DFT results

r2SCAN with HSE06 band edges predicts that Sc incorporated on the Zr sublattice in ordered Hf0.5Zr0.5O2 [P21] (ordered alloy, chemical potentials referenced to the elemental phases) (remark: not checked against measurements) has a defect formation energy E^f for a mid-gap Fermi level of 0.68 eV and a ground-state defect charge for EF − EV = Eg/2 of -1 e.

PBE0-D3(BJ)//ωB97X-D3(BJ) gives the gas-phase conversion of Ru(trimethylenemethane)(CO)2 to RuH(PH2)(trimethylenemethane)(CO)2 by oxidative addition of PH3 (tmm: trimethylenemethane) (remark: the same calculation in ωB97M-V missed its lab check on transition metals' reaction enthalpies; a species has a lower, rearranged form; a species is a high-lying triplet, not what would really form) a ΔHr(T = 298 K) of 71.3 kJ/mol.

HSE06 gives Pb on N's site in free-standing monolayer h-BN (remark: the conduction band edge is a weakly bound state; such values missed their lab check) an Ec − ε(+/2+) of 7.03 eV, an Ec − ε(0/+) of 4.03 eV and an Ec − ε(−/0) of 1.70 eV.

r²SCAN predicts that the O vacancy in zirconium(IV) silicate [I41/amd] (μ_tot(q = -1) = 1 μB, μ_tot(q = -2) = 0 μB, q = -1 in a metastable atomic configuration) (remark: the spin is unsure; a lower electronic state was found; from an extrapolated curve; such barriers missed their lab check, and real ones can be far lower) has an activation barrier for capture of an electron at charge -1, Marcus model of 0.16 eV.